First-principles data

short-circuited TiN(111)/AlN(0001)/TiN(111) capacitor with a wurtzite film and Ti-terminated electrodes, 8 cation planes thick, rock-salt TiN strained to fit the film, abrupt single-domain model, with 1 N added for each outermost cation at its top interface, polarized away from the top interface
functional: PBEsol with a finer k-mesh on r²SCAN+rVV10 geometries
remark: not checked against measurements; an electrode reconstructed; includes any change in the interface's reconstruction
energy change from the stoichiometric interface (relative to N2 at 0 K, uncorrected): -0.29 eV per N added